DFT results

Q: What does detailed balance with unit sticking on optB88-vdW//rev-vdW-DF2 give for CH3CH2CHCH2 adsorbed on Ru(10-11) (remark: the same calculation in rev-vdW-DF2 missed its lab check on binding energies)?
A: The log10 of the desorption rate constant in s⁻¹ (200 °C) is 0.4, the log10 of the desorption rate constant in s⁻¹ (300 °C) is 3.4 and the log10 of the desorption rate constant in s⁻¹ (400 °C) is 5.5.

Q: What does detailed balance with unit sticking on optB88-vdW//rev-vdW-DF2 give for the CH₃NH₂ adsorbate on a Mo/Si-terminated (110) slab of tetragonal MoSi₂ (remark: the same calculation in rev-vdW-DF2 missed its lab check on binding energies)?
A: The log10 of the desorption rate constant in s⁻¹ (200 °C) is 2.9, the log10 of the desorption rate constant in s⁻¹ (300 °C) is 5.3 and the log10 of the desorption rate constant in s⁻¹ (400 °C) is 6.9.

Q: What does detailed balance with unit sticking on r2SCAN+rVV10//rev-vdW-DF2 give for SiH₂Cl₂* on TiSi₂(131) (C54 phase, Si/Ti termination, cell with a < b < c) (remark: the same calculation in rev-vdW-DF2 missed its lab check on binding energies; some starts fell apart, so it may be short-lived)?
A: The log10 of the desorption rate constant in s⁻¹ (200 °C) is -1.0, the log10 of the desorption rate constant in s⁻¹ (300 °C) is 2.0 and the log10 of the desorption rate constant in s⁻¹ (400 °C) is 4.1.

Task: estimate the detailed balance with unit sticking on r2SCAN+rVV10//rev-vdW-DF2 result for CH₃C(CH₂)NH₂ adsorbed on the Mo/N-terminated (001) surface of β-Mo₂N (remark: the same calculation in rev-vdW-DF2 missed its lab check on binding energies).
Answer: log10 of the desorption rate constant in s⁻¹ (200 °C) -6.8, log10 of the desorption rate constant in s⁻¹ (300 °C) -2.4 and log10 of the desorption rate constant in s⁻¹ (400 °C) 0.7

Q: What does detailed balance with unit sticking on r2SCAN+rVV10//rev-vdW-DF2 give for IrCl(CO)₃ on the Si-terminated IrSi(011) surface (axes b < a < c) (remark: the same calculation in rev-vdW-DF2 missed its lab check on binding energies; some starts fell apart, so it may be short-lived)?
A: The log10 of the desorption rate constant in s⁻¹ (200 °C) is -17.9, the log10 of the desorption rate constant in s⁻¹ (300 °C) is -11.7 and the log10 of the desorption rate constant in s⁻¹ (400 °C) is -7.3.

Q: What does detailed balance with unit sticking on optB88-vdW//rev-vdW-DF2 give for Al(CH3)Cl2 adsorbed on Al-terminated Al3Ta(110) (remark: the same calculation in rev-vdW-DF2 missed its lab check on binding energies)?
A: The log10 of the desorption rate constant in s⁻¹ (200 °C) is -3.4, the log10 of the desorption rate constant in s⁻¹ (300 °C) is 0.1 and the log10 of the desorption rate constant in s⁻¹ (400 °C) is 2.6.

Task: estimate the detailed balance with unit sticking on optB88-vdW//rev-vdW-DF2 result for CH₃Cl on the Si-terminated (111) surface of NiSi₂ (remark: the same calculation in rev-vdW-DF2 missed its lab check on binding energies).
Answer: log10 of the desorption rate constant in s⁻¹ (200 °C) 11.5, log10 of the desorption rate constant in s⁻¹ (300 °C) 11.9 and log10 of the desorption rate constant in s⁻¹ (400 °C) 12.1

Task: estimate the detailed balance with unit sticking on r2SCAN+rVV10//rev-vdW-DF2 result for AlBr₂I on the Al-terminated (110) surface of Al₃Ti (remark: the same calculation in rev-vdW-DF2 missed its lab check on binding energies).
Answer: log10 of the desorption rate constant in s⁻¹ (200 °C) -6.8, log10 of the desorption rate constant in s⁻¹ (300 °C) -2.6 and log10 of the desorption rate constant in s⁻¹ (400 °C) 0.3

Task: estimate the detailed balance with unit sticking on RPBE//rev-vdW-DF2 result for CH₃C(CH₂)NC(CH₃)NCCH₂ adsorbed on Ni-terminated δ-Ni₂Si(100) (axes b < a < c) (remark: the same calculation in rev-vdW-DF2 missed its lab check on binding energies).
Answer: log10 of the desorption rate constant in s⁻¹ (200 °C) 6.9, log10 of the desorption rate constant in s⁻¹ (300 °C) 9.4 and log10 of the desorption rate constant in s⁻¹ (400 °C) 11.2

Task: estimate the detailed balance with unit sticking on RPBE//rev-vdW-DF2 result for Mo(111) with adsorbed MoO₂F (remark: the same calculation in rev-vdW-DF2 missed its lab check on binding energies).
Answer: log10 of the desorption rate constant in s⁻¹ (200 °C) -34.8, log10 of the desorption rate constant in s⁻¹ (300 °C) -25.4 and log10 of the desorption rate constant in s⁻¹ (400 °C) -18.8

Task: estimate the detailed balance with unit sticking on optB88-vdW//rev-vdW-DF2 result for the cyclo-CH₂CH₂CH₂CH₂CH₂CH₂CHCH adsorption structure on Rh(111) (remark: the same calculation in rev-vdW-DF2 missed its lab check on binding energies).
Answer: log10 of the desorption rate constant in s⁻¹ (200 °C) -0.1, log10 of the desorption rate constant in s⁻¹ (300 °C) 3.0 and log10 of the desorption rate constant in s⁻¹ (400 °C) 5.2

Task: estimate the detailed balance with unit sticking on optB88-vdW//rev-vdW-DF2 result for atomic I adsorbed on Si-terminated CoSi2(111) (remark: the same calculation in rev-vdW-DF2 missed its lab check on binding energies).
Answer: log10 of the desorption rate constant in s⁻¹ (200 °C) -11.9, log10 of the desorption rate constant in s⁻¹ (300 °C) -7.4 and log10 of the desorption rate constant in s⁻¹ (400 °C) -4.3